- BaAu2SiS3Se in P1: SG4 formation enthalpy -0.79 eV/atom